Crystal; System; Theory; Remark; Result
Cl-saturated (2×1) dimer surface of Si(100), one Cl per dimer atom, after 6.8 nm⁻² of Cl→F exchange; one impact of a neutral 25 eV Ar atom, normal incidence, aimed 0.1 Å from the highest Si atom, on a line passing 0.59 Å from an F 1.5 Å above the top and 0.10 Å from an Si at the top, slab at 0 K, depths below the host's highest atom, negative above it; r²SCAN molecular dynamics; one trajectory, not a mean; gain in potential energy (at 374.2 fs) 9.94 eV
F-exchanged hydroxylated monoclinic HfO2(-111) slab with 2.3 terminal and 2.3 bridging OH nm⁻² and 3.1 F nm⁻² in place of OH; recoil ejection of HfF from the surface, 20.18 eV outward normal kick, whole HfF moiety with shared ligands, anchored by 6 Hf-O and 1 F-Hf bonds, Hf 2.01 Å below the highest atom, 1.31 nm² cell, 0 K, 1 trajectory; r²SCAN molecular dynamics; may be off, as the trajectory didn't conserve energy well; "gain in potential energy (at 135.95 fs) 12.96 eV; gain in potential energy (at 177.26 fs) 13.72 eV; gain in potential energy (at 242.12 fs) 15.10 eV; gain in potential energy (at 305.22 fs) 13.78 eV; gain in potential energy (at 385.5 fs) 14.26 eV"
bare Mo(110) surface; one impact of a neutral 25 eV Xe atom, normally incident, aimed 0.87 Å from a top-layer Mo atom and 0.84 Å from one 2.1 Å deep, substrate temperature 0 K, depths relative to the highest substrate atom, negative above it; r²SCAN molecular dynamics; one trajectory, not a mean; gain in potential energy (at 463.6 fs) 5.92 eV
Si0.5Ge0.5(100)-2×1 passivated with one chlorine atom per dimer atom; one impact of a neutral 5 eV H atom, along the normal, straight-in line passing 0.53 Å from Cl (z = +2.0 Å) and 1.22 Å from Ge (z = 0), z from the top, slab at 0 K, depth convention positive below the host's highest atom; r²SCAN molecular dynamics; one trajectory, not a mean; gain in potential energy (at 68.5 fs) 0.08 eV
free sheet of graphene; one impact of a neutral 5 eV Cl atom, incident along the normal, aimed at a point 0.1 Å from the highest C atom, on a line that passes 0.10 Å from C at the top and 1.36 Å from C at the top, slab at 0 K, depths below the host's highest atom, negative above it; r²SCAN molecular dynamics; one trajectory, not a mean; "gain in potential energy (at 104.2 fs) 1.55 eV; gain in potential energy (at 145.7 fs) 2.50 eV"
amorphous SiO2 with 1.4 free OH groups per nm²; one impact of a neutral 35 eV Ar atom, projectile launched perpendicular to the surface, aimed to miss oxygen 0.6 Å deep by 0.34 Å and silicon 1.2 Å deep by 1.46 Å, 0 K substrate, depths taken from the highest host atom, negative above it; r²SCAN molecular dynamics; "the total energy wasn't well conserved; one trajectory, not a mean; a learned potential made the glass"; "gain in potential energy (at 38.3 fs) 15.30 eV; gain in potential energy (at 51.6 fs) 20.36 eV; gain in potential energy (at 92.1 fs) 17.87 eV; gain in potential energy (at 135.4 fs) 18.79 eV; gain in potential energy (at 216.9 fs) 15.73 eV; gain in potential energy (at 325.6 fs) 12.35 eV"
rearranged form of amorphous Si3N4 with NH2 and NH; one impact of a neutral 5 eV H atom, incident along the normal, aimed at a point 0.1 Å from the highest Si atom, on a line that passes 0.60 Å from H 0.7 Å above the top and 0.66 Å from N at the top, slab at 0 K, depths below the host's highest atom, negative above it; r²SCAN molecular dynamics; "one trajectory, not a mean; a learned potential made the glass"; "gain in potential energy (at 0.3 fs) -0.01 eV; gain in potential energy (at 2.3 fs) -0.01 eV; gain in potential energy (at 4.4 fs) 0.06 eV; gain in potential energy (at 6.4 fs) 0.65 eV; gain in potential energy (at 8.5 fs) 2.14 eV; gain in potential energy (at 8.9 fs) 2.21 eV"
O-covered W(110) (14.2 O nm⁻², added to the bare surface); one impact of a neutral 25 eV Ar atom, θ = 0°, aim point 0.1 Å from the topmost W atom, impact parameters 1.59 Å to O at 1.2 Å above the top and 1.61 Å to O at 1.2 Å above the top, T = 0 K, depth positive below the host's topmost atom and negative above; r²SCAN molecular dynamics; one trajectory, not a mean; "gain in potential energy (at 44.3 fs) 7.36 eV; gain in potential energy (at 54.9 fs) 9.98 eV; gain in potential energy (at 65.2 fs) 12.36 eV; gain in potential energy (at 75.4 fs) 10.04 eV; gain in potential energy (at 116.7 fs) 10.68 eV; gain in potential energy (at 323.9 fs) 7.90 eV"
TiN (100) (bare starting surface, added oxygen coverage 8.4 nm⁻²); recoil ejection of TiO4 from the surface, 29.64 eV outward normal kick, whole TiO4 moiety with shared ligands, anchored by 1 Ti-N and 4 O-Ti bonds, Ti 0.25 Å below the highest atom, 0.71 nm² cell, 0 K, 1 trajectory; r²SCAN molecular dynamics; -; "gain in potential energy (at 7.59 fs) 5.39 eV; gain in potential energy (at 16.56 fs) 10.79 eV; gain in potential energy (at 26.88 fs) 13.53 eV; gain in potential energy (at 39.61 fs) 17.87 eV; gain in potential energy (at 58.99 fs) 22.26 eV; gain in potential energy (at 81.07 fs) 23.61 eV"
fluorinated α-Al2O3(1-102) (8.2 terminal + 8.2 bridging F nm⁻²); recoil ejection of AlF3 from the surface, 9.952 eV outward normal kick, whole AlF3 moiety with shared ligands, anchored by 3 Al-O and 4 F-Al bonds, Al 1.57 Å below the highest atom, 1.22 nm² cell, 0 K, 1 trajectory; r²SCAN molecular dynamics; may be off, as the trajectory didn't conserve energy well; "gain in potential energy (at 12.6 fs) 2.12 eV; gain in potential energy (at 24.73 fs) 3.81 eV; gain in potential energy (at 42.53 fs) 4.43 eV; gain in potential energy (at 62.77 fs) 6.01 eV; gain in potential energy (at 89.35 fs) 6.11 eV; gain in potential energy (at 121.43 fs) 7.03 eV"
hydroxylated β-Ga2O3(010), with 5.8 terminal OH and 5.8 bridging OH per nm²; recoil ejection of H from the surface, outward normal impulse on an outermost hydrogen atom bound to 1 surface oxygen atom, recoil energy 5.703 eV, one trajectory in a 1.37 nm² simulation cell at 0 K; r²SCAN molecular dynamics; -; "gain in potential energy (at 1.79 fs) 2.53 eV; gain in potential energy (at 4.55 fs) 4.56 eV; gain in potential energy (at 9.21 fs) 5.17 eV; gain in potential energy (at 15.95 fs) 5.37 eV; gain in potential energy (at 23.96 fs) 5.42 eV"